Simulation summary

crystal & system & method & remark & ⁶⁷Zn quadrupolar coupling constant C_Q [MHz] \\
\hline
InGaZnO₄ quenched into the amorphous state at 270 K ps⁻¹ & Zn atom (bonded to 5 O at 1.92 to 2.10 Å), non-defective cell, melt-quench realization 5 & HSE06 on r2SCAN geometries & such values missed their lab check; a learned potential made the glass & 23.2 \\